Computed values

crystal	system	functional	remark	result
bare (0001)-oriented ruthenium surface	ordered monolayer of the phosphonic acid C18H39O3P (R-PO(OH)2 → RPO3* + H2, R = octadecyl)	r2SCAN+rVV10 on rev-vdW-DF2 geometries	not checked against measurements; a small difference, which magnifies errors	grafting energy per additional molecule between grafting densities of 3.17 and 3.97 nm⁻² (negative = favourable) -4.2 eV; grafting energy per additional molecule between grafting densities of 3.97 and 4.54 nm⁻² (negative = favourable) -4.0 eV
3C-SiC	interstitial Co atom, net charge -1 per defect, number density 1 x 10^20/cm^3, scattering by free charge carriers excluded	PBEsol (partly with r2SCAN force constants) + T-matrix and Boltzmann transport	the same calculation in r2SCAN missed its lab check on dopants that give free carriers; the defect's scattering is probably a little low; may not be converged in the phonon mesh	phonon thermal conductivity degradation (T = 300 K) 56 %; increase in inverse thermal conductivity at room temperature 2.7 m K/kW
shorted Hf0.5Zr0.5O2 FeCAP (Pca21 phase, (001) orientation) with RuAl(110) on both sides	8 cation planes thick, ordered alloy, CsCl-type RuAl strained to fit the film, abrupt single-domain model, polarization counted from cubic fluorite, with 1/2 O added and 1/2 H added for each outermost cation at its top interface, polarized away from the top interface	r2SCAN+rVV10	not checked against measurements; includes any change in the interface's reconstruction	ΔEOH relative to the stoichiometric interface, O2 and H2 references at 0 K, uncorrected -4.24 eV per OH added
a-Al2O3 (7.2 OH/nm²)	C atom (bonded to 3 H and O; C-O 1.47 Å; one of 2 alike) of intact adsorbed SiPh(OMe)3, surface coverage 0.45 nm⁻²	r2SCAN ΔSCF on r2SCAN+rVV10 geometries	not checked against measurements; one small patch, and a learned potential made the glass; the surface is metastable, as it has a lower form	C 1s CLS relative to the C bound to 3 H and O in gas-phase phenyltrimethoxysilane -0.01 eV; initial-state part of the C 1s shift (relative to C bonded to 3 H and O in gaseous SiPh(OMe)3) 0.94 eV; final-state (screening) part of the C 1s shift (relative to C bonded to 3 H and O in gaseous SiPh(OMe)3) -0.95 eV